Computed values

compound  space group  method  average volume per atom [Å^3/atom]
WTaCsN4  R-3m, #166  r²SCAN+rVV10  21.7
SnGa4Mg7Ag4Se16  P1, #1  HSEsol  25.4
Al5Cu5GeO12  P2/m, #10  r²SCAN+U+rVV10  10.3
CaSrBaH4F2  I4mm, #107  r2SCAN  16.8